Computed values

## InZn3 in Cmcm
r²SCAN+rVV10 results
enthalpy of formation: 0.07 eV per atom

## NF3 in I-43m
r²SCAN+rVV10 results
enthalpy of formation: -0.56 eV per atom

## Al2BeSi3O10 in P-1
DFT-r2SCAN results
enthalpy of formation: -2.97 eV per atom

## CuYTe2 in P3m1
DFT-HSE06 results
enthalpy of formation: -1.12 eV per atom

## Cs6Lu8O18 in P-1
r²SCAN0 results
enthalpy of formation: -2.76 eV per atom

## ZnCd3S4 in I-42m
DFT-r2SCAN results
enthalpy of formation: -0.84 eV per atom

## In2AgNaSe2S2 in R-3m
DFT-r2SCAN results
enthalpy of formation: -0.76 eV per atom

## Rh2NiO4 in Imma
r²SCAN+U results
enthalpy of formation: -1.01 eV per atom